MACE-MPA-0 (machine-learned potential) gives Pb₂Cd₂SnSe₅ (P1̄) a volume of 27 Å3/atom.
r2SCAN predicts that Ir3Ge7-type molybdenum antimonide (under uniaxial strain of +2% in the [001] direction) has a volume of 22 Å3/atom.
r2SCAN gives Pb₄HgTe₅ (C2/m) a volume of 34 Å3/atom.
MACE-MPA-0 (machine-learned potential) gives TiAlO₃ (R3̄) a volume of 10 Å3/atom.